Task: estimate the CCSD(T) with measured sublimation enthalpies result for the reaction Ru(PF3)5(g) + 3 CH3CH2I(g) + 15 H2(g) → Ru(s) + 3 C2H4(g) + 5 PH3(g) + 15 HF(g) + 3 HI(g).
Answer: enthalpy change of the reaction at 298 K 11.86 eV

Task: estimate the rev-vdW-DF2 result for Co(CH3NC(CH3)NCH2)(Me-amd) adsorbed on Co(0001) (Me-amd: N,N'-dimethylacetamidinate).
Answer: shortest Co(adsorbate)–Co(surface) bond length 2.37 Å, d(C_ads–Co_surf), shortest 2.02 Å, d(N_ads–Co_surf), shortest 1.95 Å, length of the longest Co-N bond within the adsorbed species 1.97 Å, length of the longest C-N bond within the adsorbed species 1.47 Å and d_C–C of the adsorbed species 1.51 Å

Q: What does PW6B95-D3(BJ)//ωB97X-D3(BJ) give for the metathesis reaction WF6 + AlH(CH3)2 → WHF5 + Al(CH3)2F in the gas phase (remark: not checked against measurements)?
A: The ΔH_TS (298 K, singlet, step 1 of 2, vs. separated reactants) is -3.6 kJ mol⁻¹.

Task: estimate the r2SCAN+rVV10 result for Hf0.5Zr0.5O2:Ti (Pca2₁, Ti on 6.25% of cation sites) (biaxially strained (0%) (111) film, single Hf15Zr15Ti2O64 SQS, coherent polarization reversal by exchange of the polar and nonpolar spacer layers).
Answer: anion switching displacement relative to the cations (mean) 0.565 Å and mean effective charge of an anion over its switching displacement -1.96 e

Q: What does scalar-relativistic PBE0 give for an isolated system of one neutral technetium atom and one neutral rhodium atom (energies in the center-of-mass system, collision at zero impact parameter, lowest state found) (remark: not checked against measurements)?
A: The minimum approach distance at an energy of 1000 eV is 0.686 Å and the minimum approach distance at an energy of 3000 eV is 0.4874 Å.

Task: estimate the PBE0-D3(BJ)//ωB97X-D3(BJ) result for the gas-phase dissociative ionization e⁻ + RuCl2Br → RuCl2 + Br⁺ + 2 e⁻ (remark: not checked against measurements).
Answer: thermochemical threshold at 0 K 13.74 eV

Task: estimate the LAK on r2SCAN geometries result for an O atom (bonded to 1 In and 3 Zn; 3.69 Å from the defect) at interstitial H (charge +1; as a hydroxyl; nearest metals Zn at 2.5 Å, Zn at 2.5 Å, Zn at 2.6 Å, Zn at 2.6 Å and Zn at 2.6 Å) in amorphous oxide of In and Zn in the atomic ratio 1:3 (remark: such values missed their lab check; a learned potential made the glass; includes a lasting rearrangement of the glass).
Answer: ¹⁷O quadrupole coupling C_Q (eQV_zz/h) 2.21 MHz

Task: estimate the r2SCAN on r2SCAN+rVV10 geometries result for a substrate-free ZrO2 film 5 cation layers thick, cut parallel to the (-111) plane of the monoclinic P21/c crystal (4 × (O → 2 F) per face per cell, cell area 44 Å²) (remark: not checked against measurements).
Answer: E_surf (mean of both faces, relative to the crystal and free HF and H2O at 0 K) -1.25 J/m², formation energy relative to bulk monoclinic P21/c and gas-phase HF and H2O at 0 K -345.7 meV per cation, substitution energy per O replaced with 2 F, relative to the clean slab, with HF as reactant and H2O as by-product (negative if exothermic) -1.654 eV and abs(E_vac(top face) − E_vac(bottom face)) 0.00 eV

Q: What does HSE06 ΔSCF give for an Al atom (bonded to 4 O at 1.71 to 1.82 Å; 2.8 Å from the defect's centre; 3.0 Å into the amorphous Al2O3 from the interface) at an O vacancy with added H (charge +1; 0.3 Å into the amorphous Al2O3 from the interface) in a stack of amorphous Al2O3 on amorphous SiO2 (remark: atoms' shifts narrowly missed their lab check; one small model of the interface; includes a wider rearrangement of the stack; the frozen core made Al's shifts 12% off in test molecules)?
A: The Al 2p binding energy shift relative to the average inside the defect-free amorphous Al2O3 is 0.65 eV.

Task: estimate the scalar-relativistic PBE0 result for an isolated system of one neutral beryllium atom and one neutral palladium atom (lowest-energy state found, with respect to the isolated atoms) (remark: not checked against measurements).
Answer: two-body interaction energy at 0.9 Å separation 48.73 eV, two-body interaction energy at 1 Å separation 28.28 eV, two-body interaction energy at 1.1 Å separation 16.08 eV, two-body interaction energy at 1.2 Å separation 8.712 eV, two-body interaction energy at 1.3 Å separation 4.196 eV and two-body interaction energy at 1.4 Å separation 1.395 eV

Task: estimate the B2GP-PLYP-D3(BJ)//ωB97X-D3(BJ) result for H⁺ fragment ion production via e⁻ + C2H5Br → CH2BrCH2 + H⁺ + 2e⁻ in the gas phase (parent molecule: bromoethane) (remark: this method's mean absolute error is over its lab check's limit).
Answer: thermochemical threshold at 0 K 17.70 eV

Task: estimate the r²SCAN result for antimony impurity on a silicon site at a pure-edge Lomer dislocation in Si (space group Fd-3m) (Burgers vector 1/2⟨110⟩, line along ⟨110⟩, glide plane (001), core structure: 5/7 ring, one defect per 15.4 Å of line) (remark: this method missed its lab check; the crystal between the cell's cores is strongly sheared).
Answer: E_b to the dislocation (E_b > 0 attractive), E_F − E_VBM = 0.21 eV 0.60 eV and E_b to the dislocation (E_b > 0 attractive), E_F − E_VBM = 0.54 eV 0.67 eV

Task: estimate the RPBE//r2SCAN+rVV10 result for the etch reaction InF3(s) + 3 C2H6(g) → In(C2H5)3(g) + 3 HF(g) of solid InF3 (space group R-3c) (remark: only r2SCAN+rVV10 has a lab check's verdict).
Answer: total reaction energy per atom removed 4.89 eV

Task: estimate the r2SCAN+rVV10 result for perovskite SrTiO3:Y,F (1 Y_Ti + 1 F_O per 4 f.u.) (relaxed to zero stress, lowest-energy configuration sampled, SG P1) (remark: not checked against measurements).
Answer: O-projected weight of the valence band edge 0.97, proportion of the conduction band edge derived from titanium states 0.90 and proportion of the conduction band edge derived from oxygen states 0.08

Q: What does HSE give for a Si dangling bond back-bonded to three C atoms near the Al2O3/4H-SiC(0001) interface (Si-face (0001) 4H-SiC under study at interface 1 with Al2O3, defect depth 0.9 Å in the 4H-SiC) (remark: one site in one model)?
A: The net spin magnetic moment in charge state -1 is 0.00 Bohr magnetons, the d_min of the Si atom (bond to C, q = -1) is 1.962 Å and the IAO charge of the Si atom, charge state -1 is 0.40 e.

Q: What does a mean-field microkinetic model on rev-vdW-DF2 (worse than guessing on published processes) give for thermal ALD of NiSi2 on Si-terminated NiSi2(111) from Ni(PF3)4, then SiH3N(CH3)2 (doses: 10 Pa for 2 s then 100 Pa for 10 s, with 5 s purges) (remark: this model missed its lab check; no growth of NiSi2, with solid SiC favoured; that may be false, as this functional puts deposition too far uphill)?
A: The net Ni growth per cycle at 100 °C is 0.00 atoms/nm² and the net Si growth per cycle at 100 °C is 0.00 atoms/nm².